{"compound": "PtSe2", "system": "sheet", "method": "PBEsol", "EA [eV]": 4.34}
{"compound": "Bi₃SbTe₆", "system": "two-dimensional (2D) nanosheet, strained +1.6% along both in-plane axes", "method": "LDA", "EA [eV]": 4.99}
{"compound": "Zr2Sn2TeS3Se4", "system": "sheet", "method": "PBE", "remark": "doubtful", "EA [eV]": 5.67}
{"compound": "MoS3", "system": "sheet", "method": "LDA", "EA [eV]": 5.56}